DFT results

Compound & Space group & Case & Theory & Remark & Result \\
\hline
bare Ge(100), with buckled dimers (p(2×2)) & - & O atom (bonded to C; one of 2 alike) of intact adsorbed CoCp(CO)2, coverage 0.78 per nm² & r2SCAN on r2SCAN+rVV10 geometries & less sure, as electrons probably drifted into a level that the hole pulls down & Bader charge of O (with the core hole, counting its charge) -0.70 e; adsorbate's gain of Bader electrons with the core hole (which overstates the charge transfer) 0.46 \\
hydroxylated h-La$_{2}$O$_{3}$(0001) with 10.0 OH nm⁻² & - & surface O atom (bonded to 3 La, and to Al of the adsorbate; 0.7 Å below the adsorbate-free surface's top heavy atom) beside the adsorbed product of the step O-H* + AlMe2(OiPr) → O-AlMe(OiPr)* + CH4, 0.83 nm⁻² coverage & r2SCAN on r2SCAN+rVV10 geometries & one of several forms of this termination; the surface is metastable, as it has a lower form; the product may have lower forms & Bader charge of O (ground state) -1.52 e \\
monoclinic ZrO2 & P21/c & Cl on O's site next to Si on Zr's site, charge +1, on the O site with 3 Zr at 2.05 to 2.16 Å, atom: O with 1 Si at 1.71 Å and 3 Zr at 2.14 to 2.32 Å, 1.7 Å from the defect & r2SCAN meta-GGA & - & Bader charge of O (ground state) -1.48 e; change in the Bader charge of O (from the perfect crystal) -0.12 e \\
monoclinic hafnium oxide & - & scandium–sulfur defect pair (Sc$_{Hf}$–S$_{O}$), charge state +1, at the O site coordinated by 3 Hf at 2.04–2.14 Å & r2SCAN meta-GGA & - & Bader charge of O (one atom 4.5 Å from the defect's centre) -1.34 e; Bader charge of O (one atom 4.8 Å from the defect's centre) -1.33 e; Bader charge of O (one atom 4.9 Å from the defect's centre) -1.34 e; Bader charge of Hf (one atom 5.4 Å from the defect's centre) 2.66 e \\
cubic Y2O3 & Ia-3 & Si on Y's site next to interstitial H, charge +2, on the Y site with 6 O at 2.25 to 2.33 Å & r2SCAN meta-GGA & - & Bader charge of O (one atom 1.1 Å from the defect's centre) -1.43 e; Bader charge of O (one atom 2.0 Å from the defect's centre) -1.59 e; Bader charge of O (mean over 2 atoms 2.3 Å from the defect's centre) -1.58 e; Bader charge of Y (mean over 2 atoms 2.4 Å from the defect's centre) 2.21 e; Bader charge of Y (one atom 2.6 Å from the defect's centre) 2.22 e; Bader charge of O (one atom 3.4 Å from the defect's centre) -1.45 e \\
zircon-type hafnium silicate & - & oxygen–hafnium divacancy (V$_{O}$–V$_{Hf}$), q = 0 & r2SCAN meta-GGA & - & Bader charge of O (one atom 3.0 Å from the defect's centre) -0.84 e; Bader charge of O (one atom 3.2 Å from the defect's centre, the lower in value of 2 sorts there) -1.49 e; Bader charge of O (one atom 3.2 Å from the defect's centre, the higher in value of 2 sorts there) -1.42 e; Bader charge of O (one atom 3.3 Å from the defect's centre) -1.48 e; Bader charge of Si (one atom 3.3 Å from the defect's centre) 3.18 e; Bader charge of O (mean over 2 atoms 3.4 Å from the defect's centre) -1.47 e \\
TiO$_{2}$(001) (anatase, hydroxylated, terminal OH at 4.7 nm⁻²) & - & O atom (in C2H8NOTi; bonded to H and Ti) of the adsorbed product of the step (O)2Ti(NMe2)2* + H2O → (O)2Ti(NMe2)(OH)* + HNMe2 (earlier: Ti(NMe2)4 binds at O-H and loses NMe2 as HNMe2, then the grafted group loses NMe2 as HNMe2 to another O-H), 0.78 nm⁻² coverage & r2SCAN on r2SCAN+rVV10 geometries & the real surface's full reconstruction is left out; one NMe2 had taken a further hydrogen beforehand, which the equation doesn't show; the product may have lower forms & Bader charge of O (ground state) -1.28 e; Bader charge of O (with the core hole, counting its charge) -0.78 e; adsorbate's gain of Bader electrons with the core hole (which overstates the charge transfer) 0.31 \\
OH-terminated α-Al$_{2}$O$_{3}$(1-102) with terminal and bridging OH densities of 4.1 and 4.1 nm⁻², respectively & - & surface O atom (bonded to H and 3 Al; donating an H bond to O; 1.4 Å below the adsorbate-free surface's top heavy atom) beside reacted acetylacetone (enol) (split into C5H7O2 (on Al) and H (on O)), 0.82 nm⁻² coverage & r2SCAN on r2SCAN+rVV10 geometries & other products may be lower & Bader charge of O (ground state) -1.55 e; Bader charge of O (with the core hole, counting its charge) -0.92 e \\
silanol-terminated SiO$_{2}$ (α-cristobalite, (101) face) with 4.9 single ≡Si–OH sites per nm² & - & surface O atom (bonded to H and Si, and to Hf of the adsorbate; donating an H bond to O; 0.1 Å above the adsorbate-free surface's top heavy atom) beside the adsorbed product of the step O-Hf(NEtMe)3* + O → O-HfO(NEtMe)2* + NEtMe (earlier: Hf(NEtMe)4 binds at O-H and loses NEtMe as HNEtMe), 0.61 nm⁻² coverage & r2SCAN on r2SCAN+rVV10 geometries & the product may have lower forms & Bader charge of O (ground state) -1.50 e; Bader charge of O (with the core hole, counting its charge) -0.90 e \\